Task: estimate the HSE06 ΔSCF on r²SCAN geometries result for the O atom (of those within 4 Å) whose 1s level changes most at an O vacancy holding one H (charge -1; with two electrons trapped on metals) in a-In–Ga–Zn–O with cation ratio In:Ga:Zn = 3:1:1 (remark: not checked against measurements; a learned potential made the glass; without the cell's charged background, about 0.2 eV higher per unit of positive charge; most sites may ionize in a larger cell; some sites include a lasting rearrangement of the glass; most sites are probably less stable than at charge +1).
Answer: core-level O 1s binding-energy shift (relative to its element's mean in the defect-free film, mean over 9 sites) -0.50 eV, core-level O 1s binding-energy shift (relative to its element's mean in the defect-free film, lowest of 9 sites) -1.44 eV and core-level O 1s binding-energy shift (relative to its element's mean in the defect-free film, highest of 9 sites) 0.32 eV

Task: estimate the r²SCAN+rVV10 result for butanal adsorbed on TiN(111) with a full monolayer of O at the next-layer N lattice sites and 1/3 ML H bonded to O (0.93 nm² supercell).
Answer: change in the cell's dipole moment on adsorption (positive if its positive end points outward) 0.10 e Å, change in work function on adsorption -0.20 eV, zero-point correction to the adsorption energy 0.05 eV and harmonic entropy of adsorption (250 °C, 1 bar) -175 J/(mol K)